- S-doped Σ19(331)[1-10] symmetric tilt GB of fcc Cu, substitutional at a Cu site 0.9 Å from the GB plane, one solute per 1.11 nm²: DFT-r2SCAN (remark: this method missed its lab check) segregation energy ΔE_seg from a bulk Cu substitutional site (negative if bound) -0.65 eV